Simulation summary

We ran LAK on r²SCAN geometries on an In atom (with a share of the trapped electrons; neighbours O at 2.13, 2.28, 2.32 and 2.37 Å; nearest metal Ga at 2.81 Å; 1.89 Å from the defect) at an O vacancy (charge 0; the missing O was bonded to 2 In and 1 Ga; nearest metals Ga at 1.6 Å, In at 1.9 Å, In at 2.6 Å, Zn at 2.7 Å and Zn at 2.9 Å) in amorphous In-Ga-Zn oxide (In:Ga:Zn = 2:1:1) (remark: such values missed their lab check, which had only other elements; a learned potential made the glass; the sign means little, as η is near 1) and found that its ¹¹⁵In NMR quadrupolar coupling parameter C_Q is -364 MHz and its EFG asymmetry parameter η is 0.93.

When Si [Fd-3m] (under a constant hydrostatic pressure of 8 GPa, in tension along [100], other stresses relaxed, stress and strain counted from the hydrostatic state) is calculated with r²SCAN, the smallest Christoffel matrix eigenvalue ρv² over all directions at 15% tensile strain is 12.4 GPa and the smallest Christoffel matrix eigenvalue ρv² over all directions at 20% tensile strain is 1.1 GPa.